Calculated properties

crystal  space group  functional  cell volume per atom [Å3/atom]
Zn2Rh2Y  P4/mbm, No. 127  MACE-MPA-0 (machine-learned potential)  16